Ba4CuPt2Sb4Zn (space group Imm2, No. 44) by r2SCAN+SOC -> N(E) within ~0.4 eV of E_F 0.224 states/eV per atom
ordered PbS0.4Te0.6 (space group C2/m, No. 12) by PBEsol (remark: doubtful: it relaxed to a cell whose proportions differ from the given one's by over 8%) -> softest optical mode frequency at q = 0 (negative if unstable) 30.89 cm-1
AgCl6Fr2Mo (space group Fm-3m, No. 225) by PBEsol+SOC -> max. atomic spin moment m_s 2.495 Bohr magnetons, max. abs. orbital moment on a single atom 0.079 Bohr magnetons
zinc-blende CdTe (space group F-43m), -2% biaxial strain in the (111) plane by vdW-DF2 (remark: doubtful: the gap is so narrow that the bands may be crossed or inverted) -> calculated E_gap 0.10 eV; vs expt.: unstrained CdTe (F-43m): band gap = 1.44 eV (298 K)
AlRu2Si2 (space group P-3m1, No. 164), in the Co2AlSi2 lattice by MACE-MPA-0 (machine-learned potential) -> softest optical mode frequency at q = 0 (negative if unstable) 178.7 cm-1
ordered Ga1.5Al0.5Se0.5Te1.5S (space group Cm, No. 8) by r²SCAN -> atomic volume 27.7 Å^3/atom
AgSO4 (space group I-4) by PBEsol -> calculated E_gap 0.00 eV
C4Co4Lu3Y (space group I-42m, No. 121) by PBEsol -> N(E) within ~0.4 eV of E_F 0.653 states/eV per atom, spin polarisation near the Fermi level -19.78 %, Voigt–Reuss–Hill shear modulus 68.80 GPa, Young's modulus (Voigt–Reuss–Hill average) 180.2 GPa, highest Γ-point phonon frequency of the simulation cell 905.5 cm-1, max. atomic spin moment m_s 0.334 Bohr magnetons
Rb2ZnSe2 (space group Ibam) by LDA -> CBM effective mass 0.21 m₀
ordered Cs0.5Rb0.5NaTiO3 (space group Amm2, No. 38) by LDA (remark: doubtful: it includes the strain energy of another functional's geometry) -> ΔH_f -2.74 eV/atom
Cl3HRb4 (space group Cmmm, No. 65), external pressure of 6 GPa by r²SCAN (remark: without LO-TO splitting) -> ω_max(Γ) 690 cm-1
Cu4Mo (space group I4/m, No. 87) by PBEsol -> atomic volume 12.2 Å^3/atom
FePS (space group P21/c, No. 14) by evGW@r2SCAN -> calculated E_gap 0.90 eV; vs expt.: band gap = 0.25 eV (arsenopyrite type, ceramic, thermal gap, from resistivity above 500 K, resistivity vs temperature)
ordered HfTe1.5Se0.5 (space group Cm, No. 8) by PET-OMat-S (machine-learned potential) (remark: doubtful: it includes the strain energy of another functional's geometry) -> ΔH_f -0.95 eV/atom
Al4AuGaSc (space group P4/mmm, No. 123) by LDA -> calculated E_gap 0.00 eV
As3B7P2Sb2 (space group R3m, No. 160), +3.6% equibiaxial strain in (11-20), other strain components zero by GFN1-xTB (tight binding) -> strain energy E_s 38.18 meV/atom, mean biaxial stress (tension positive) 11.38 GPa
zirconium digermanide (ZrGe2) (space group Cmcm, No. 63) by LDA (VWN) -> N(E) within ~0.2 eV of E_F 0.274 states/eV per atom
Al2GeO6Zn (space group R3, No. 146) by MACE-MPA-0 (machine-learned potential) -> atomic volume 9.4 Å^3/atom
Ga3Ge3S2Sb3Se (space group P31m, No. 157), uniaxial strain ε = -2% along [11-20] by r2SCAN+D3(BJ) -> strain energy E_s 2.805 meV/atom, stress along the uniaxial loading direction (positive for tension) -1.708 GPa
O9Pb4Ta2 (space group P63/m, No. 176) by PBEsol (remark: doubtful) -> directional harmonic mean hole mass ⟨1/m_h*⟩⁻¹ 1.474 m₀
In3MgSr2 (space group Cm, No. 8) by r2SCAN+SOC (remark: doubtful: it includes the strain energy of another functional's geometry) -> ΔH_f -0.52 eV/atom
ordered Cu2Sn0.5Ge0.5S3 (space group Cm, No. 8), ε_biax = +2% in the (100) plane by PBEsol -> softest optical mode frequency at q = 0 (negative if unstable) 61.80 cm-1
AlGa2P2Sb (space group Cm), -1% biaxial strain in the (100) plane by LDA -> atomic volume 21.9 Å^3/atom
ordered YSi0.75Ge0.25 (space group Cm, No. 8) by HSE06 -> ΔH_f -0.95 eV/atom
indium mononitride (InN) (space group F-43m, No. 216), +2% strain along the [110] axis, no transverse cell relaxation by WC -> strain energy E_s 4.017 meV/atom, stress along the uniaxial loading direction (positive for tension) 3.977 GPa
Pd3Zn (space group Pm-3m, No. 221) by revTPSS -> calculated E_gap 0.00 eV
Mo2S2Se4W (space group Cm, No. 8) by r2SCAN+D3(BJ) -> calculated E_gap 1.06 eV
CCaNNi (space group P4/nmm, No. 129) by vdW-DF3-opt2 -> N(E) within ~0.2 eV of E_F 0.329 states/eV per atom
Br2CdF2Rb2 (space group I4/mmm, No. 139) by PBEsol -> Voigt–Reuss–Hill shear modulus 10.49 GPa, Young's modulus (Voigt–Reuss–Hill average) 27.26 GPa, C11 50.55 GPa, C12 26.56 GPa, C13 7.50 GPa
AlNbTi (space group P63/mmc, No. 194) by TM -> atomic volume 16.5 Å^3/atom
In3Ge2Bi2 (space group C2/m) by PBEsol (remark: without LO-TO splitting) -> ω_max(Γ) 201 cm-1
molybdenum diphosphide (MoP2) (space group C2/m, No. 12), in the NbP2 lattice by LDA -> N(E) within ~0.2 eV of E_F 0.379 states/eV per atom